AM05 gives a Ru dopant on a Cu site (Ru_Cu) in delafossite copper indium oxide (R-3m, no. 166) (1 in 7) (remark: doubtful: it includes the strain energy of another functional's geometry) a ΔE_sub of 2.8 eV.
DFT-r2SCAN predicts that a neutral Cu antisite on the Zr site (Cu_Zr) in trigonal SnCuZr (P31m, no. 157) (27-atom cell) has an average outward breathing displacement of the defect's nearest neighbours of -0.007 Å and a largest displacement of a host atom of 0.168 Å.
DFT-r2SCAN predicts that a neutral H interstitial (H_i) in tetragonal Cs5HF4 (I4/m, no. 87) (30-atom cell, from the pure elements) has a defect formation energy of 1.4 eV.
rev-vdW-DF2 gives a nanosheet of rhombohedral vanadium trichloride (R-3, no. 148) (2 layers) an electronic density of states near the Fermi level (within about 0.2 eV) of 0.974 states/eV per atom, a DOS spin polarization near E_F of 100 % and a maximum site-projected spin moment of 1.845 μB.
DFT-PBEsol predicts that the (101) surface of tetragonal Ga3Nb4Ta (I4/mcm, no. 140) (6.8 Å film) has a surface energy γ of 2.4 J m⁻².
rVV10 gives MgZnBi (C2/m) an electronic density of states near the Fermi level (within about 0.2 eV) of 0.281 states/eV per atom.
HSE12s+SOC gives LaPdGaAl2 (Imm2) an electronic density of states near the Fermi level (within about 0.2 eV) of 0.380 states/eV per atom.
DFT-PBEsol predicts that the (001) surface of V6Mo2Mn (C2/m) (12.6 Å film) has a surface energy γ of 3.3 J m⁻².
DFT-PBEsol gives the (101) surface of tetragonal CoRhTa4 (P4/mcc, no. 124) (7.8 Å film) a work function of 4.4 eV.
PET-OMAD-S (machine-learned potential) predicts that a neutral Ir interstitial (Ir_i) in rhombohedral GaIr2Ca3 (R-3c, no. 167) (24-atom cell, from the pure elements) has a defect formation energy of 0.0 eV.
rVV10 gives orthorhombic GeSeTe (Pmm2, no. 25) a K_0 of 30 GPa.
DFT-PBEsol predicts that BaVNiAs2 (I-4m2) has an enthalpy of formation of -0.8 eV/atom.
DFT-HSE06 predicts that Mo5Ag (C2/m) (remark: doubtful: it includes the strain energy of another functional's geometry) has an enthalpy of formation of 0.4 eV/atom.
DFT-PBEsol predicts that triclinic NbTaCu3O8 (P1, no. 1) (remark: not the ground state) has a K_0 of 114 GPa.
DFT-HSE06 gives a neutral C interstitial (C_i) in tetragonal CuRh2Zr (P4/mmm, no. 123) (32-atom cell, from the pure elements) (remark: doubtful: it includes the strain energy of another functional's geometry) a defect formation energy of -0.8 eV.
DFT (LDA) predicts that Pb substituting for Nb in A15 Nb3Pt (Pm-3n) (1 in 24) (remark: doubtful: it includes the strain energy of another functional's geometry) has a ΔE_sub of 1.2 eV.
HSE12 gives the (010) surface of orthorhombic CuY2Mg2 (Ibam, no. 72) (13.5 Å film) a work function of 2.9 eV.
DFT (LDA) predicts that the (110) surface of monoclinic BiSn6Ni (C2/m, no. 12) (3.4 Å film) (remark: doubtful) has a work function of 4.8 eV.
DFT-r2SCAN gives the (11-20) surface of trigonal Pd2PtTe3Se3 (P3m1, no. 156) (7.8 Å film) a surface energy γ of 0.7 J m⁻².
PBEsol0 gives orthorhombic SnCaSrO4 (Cmcm, no. 63) (remark: doubtful: it includes the strain energy of another functional's geometry) an alloy formation enthalpy from the I4/mmm parent compounds Sr2SnO4 and Ca2SnO4 of 9.796 meV/atom.
BEEF-vdW predicts that a neutral Pt-on-Zr antisite in Zr2V3Pt (P63/mmc) (36-atom cell) has an electronic density of states near the Fermi level (within about 0.4 eV) of 1.094 states/eV per atom.
DFT-HSE06 gives the (110) surface of cubic Au2ScMg (Fm-3m, no. 225) (11.7 Å film) (remark: doubtful) an electronic density of states near the Fermi level (within about 0.2 eV) of 0.433 states/eV per atom.
DFT-HSE06 gives orthorhombic Mg3Ba4 (Cmmm, no. 65) an electronic density of states near the Fermi level (within about 0.4 eV) of 1.158 states/eV per atom.
PBEsol+SOC predicts that the (010) surface of orthorhombic NiCu2O3 (Pmmn, no. 59) (18.7 Å film) (remark: not the ground state) has a calculated E_gap of 0.0 eV.